compound  space group  method  remark  net magnetization [Bohr magnetons per atom]
manganese molybdate  P2/c  DFT (LDA)  not the ground state  0.41